intermetallic HfRhIrSn (I-4m2, tetragonal), 193Ir Mössbauer spectroscopy by DFT (r2SCAN) -> Mössbauer quadrupole splitting of iridium -1.45 mm/s, zz component of the Ir electric-field-gradient tensor in its principal axis system -9.38 ×10²¹ V/m², iridium electric field gradient (EFG) asymmetry parameter 0.00